{"compound": "orthorhombic Co2P", "method": "DFT (r2SCAN)", "net moment [μB per atom]": 0.00}
{"compound": "ThN2H2", "space_group": "Pa-3", "method": "r²SCAN+rVV10", "energy of formation [eV per atom]": -0.99}
{"compound": "Li6PoO2", "space_group": "Fd-3m", "method": "DFT (r2SCAN)", "net moment [μB per atom]": 0.00}
{"compound": "LaSb3SnTi3", "space_group": "Fmm2", "method": "DFT (r2SCAN)", "energy of formation [eV per atom]": -0.72}
{"compound": "BiScO3", "space_group": "R-3", "method": "hybrid DFT (HSE06)", "calculated least direct gap [eV]": 4.60}
{"compound": "gray tin (Sn)", "system": "(311) face", "method": "DFT (PBE)", "surface energy [J/m²]": 0.59, "measured": "Sn (I41/amd): mean surface energy = 0.685 J/m² (in Sn vapour, wire stretching)"}
{"compound": "antiperovskite Fe3SnC", "space_group": "Pm-3m", "method": "DFT (r2SCAN)", "net moment [μB per atom]": 0.00}
{"compound": "AlBe2LiSe4", "space_group": "Pc", "system": "V_{Al}^0 center", "method": "DFT (r2SCAN)", "change of the net moment by a vacancy [μB]": 1}
{"compound": "Ag3Hg3O12Sn4(0001)", "space_group": "P-62m", "method": "DFT (r2SCAN)", "work function [eV]": 6.36}
{"compound": "arsenic-doped MoSe2 with a dopant concentration of 10^15.8 cm⁻³, grown at 1100 °C and anion share 0.4", "method": "VASP (PBEsol)", "remark": "an upper limit", "log10 of the compensating charge per cm³": 12}
{"compound": "CdO6PbTe", "space_group": "P-31c", "method": "r²SCAN+rVV10", "energy of formation [eV per atom]": -1.12}
{"compound": "GaHfNi2(111)", "space_group": "Fm-3m", "system": "treated as non-magnetic", "method": "DFT (r2SCAN)", "work function [eV]": 4.87}
{"compound": "Li2O10Sr2Ta3", "space_group": "I4/mmm", "method": "DFT (r2SCAN)", "energy of formation [eV per atom]": -3.08}
{"compound": "HfO2: monoclinic HfO2 with 2 F and 1 N added, and 2 O removed, in charge state −1, structure 810caa", "method": "Our DFT code (PBEsol)", "energy from the start [eV]": 0.41}
{"compound": "Al2CuITe3(010)", "space_group": "Cm", "method": "r²SCAN+rVV10", "semilocal ionisation energy [eV]": 5.05, "semilocal electron affinity [eV]": 3.63}
{"compound": "Nb2NiSe6", "space_group": "P-3m1", "method": "r²SCAN+rVV10", "remark": "the magnetic order is undecided", "largest atomic moment [μB]": 0.45, "magnetisation [T]": 0.09, "size of the spin polarisation at Fermi level [%]": 70, "lead of parallel spins over the best other order [meV per magnetic atom]": 0.0}